DFT results

* Y5Ru4Ag (P4/mmm, tetragonal): r2SCAN meta-GGA EFG Vzz (Ag) -4.54 ×10²¹ V/m², Ag quadrupolar asymmetry parameter ηQ 0.00
* YAuGa6 (P4/mmm, tetragonal): r2SCAN meta-GGA EFG Vzz (Y) 0.95 ×10²¹ V/m², Y quadrupolar asymmetry parameter ηQ 0.00
* Pd3Cu2Au4 (C2/m, monoclinic): r2SCAN meta-GGA EFG Vzz (Cu) 0.82 ×10²¹ V/m², Cu quadrupolar asymmetry parameter ηQ 0.07, absolute value of the nuclear quadrupole coupling constant of copper 4.38 MHz, highest nuclear quadrupole resonance frequency of copper 2.19 MHz
* CaZnNiF6 (P42nm): r²SCAN+U EFG Vzz (Ca) 2.33 ×10²¹ V/m², Ca quadrupolar asymmetry parameter ηQ 0.04, absolute value of the nuclear quadrupole coupling constant of calcium 2.30 MHz, highest nuclear quadrupole resonance frequency of calcium 0.493 MHz, EFG Vzz (Zn) 1.67 ×10²¹ V/m², Zn quadrupolar asymmetry parameter ηQ 0.10
* Zr6CBi (R-3, rhombohedral): r2SCAN meta-GGA EFG Vzz (Zr) -9.28 ×10²¹ V/m², Zr quadrupolar asymmetry parameter ηQ 0.94, absolute value of the nuclear quadrupole coupling constant of zirconium 39.5 MHz, highest nuclear quadrupole resonance frequency of zirconium 10.5 MHz, EFG Vzz (C) 0.78 ×10²¹ V/m², C quadrupolar asymmetry parameter ηQ 0.00
* Ni6AlAs (P4/mmm): r2SCAN meta-GGA EFG Vzz (Al) -0.04 ×10²¹ V/m², EFG Vzz (As) -1.63 ×10²¹ V/m², As quadrupolar asymmetry parameter ηQ 0.00, absolute value of the nuclear quadrupole coupling constant of arsenic 12.3 MHz, highest nuclear quadrupole resonance frequency of arsenic 6.14 MHz
* Mg5In8Sn (I-4, tetragonal): r2SCAN meta-GGA EFG Vzz (Sn) -1.26 ×10²¹ V/m², Sn quadrupolar asymmetry parameter ηQ 0.00
* CuHgTeCl (Pbam): r²SCAN+rVV10 EFG Vzz (Cl) 7.34 ×10²¹ V/m², Cl quadrupolar asymmetry parameter ηQ 0.01, absolute value of the nuclear quadrupole coupling constant of chlorine 14.5 MHz, highest nuclear quadrupole resonance frequency of chlorine 7.25 MHz
* ScZrP (P-62m, hexagonal): r2SCAN meta-GGA EFG Vzz (Sc) 0.43 ×10²¹ V/m², Sc quadrupolar asymmetry parameter ηQ 0.35, absolute value of the nuclear quadrupole coupling constant of scandium 2.29 MHz, highest nuclear quadrupole resonance frequency of scandium 0.485 MHz, EFG Vzz (Zr) -1.86 ×10²¹ V/m², Zr quadrupolar asymmetry parameter ηQ 0.48
* molybdomenite (PbSeO3): r2SCAN meta-GGA EFG Vzz (Pb) -7.11 ×10²¹ V/m², Pb quadrupolar asymmetry parameter ηQ 0.57, EFG Vzz (Se) -35.0 ×10²¹ V/m², Se quadrupolar asymmetry parameter ηQ 0.11
* C17H18ClNO (P-1): r²SCAN+rVV10 EFG Vzz (O) -16.6 ×10²¹ V/m², O quadrupolar asymmetry parameter ηQ 0.07, absolute value of the nuclear quadrupole coupling constant of oxygen 10.3 MHz, highest nuclear quadrupole resonance frequency of oxygen 3.09 MHz, EFG Vzz (N) -6.35 ×10²¹ V/m², N quadrupolar asymmetry parameter ηQ 0.14
* Li2Mn3I8 (R-3m): r²SCAN+U+rVV10 EFG Vzz (Li) 0.00 ×10²¹ V/m², EFG Vzz (Mn) -0.063 ×10²¹ V/m², Mn quadrupolar asymmetry parameter ηQ 0.11, absolute value of the nuclear quadrupole coupling constant of manganese 0.504 MHz, highest nuclear quadrupole resonance frequency of manganese 0.151 MHz